First-principles data

crystal & space group & theory & energy of mixing from Hf2ZrSnSe8 and Hf2ZrSnS8 in the C2/m structure [meV/atom] \\
\hline
Hf$_2$ZrSnSe$_3$S$_5$ & P1, no. 1 & r2SCAN+rVV10 & -2.372 \\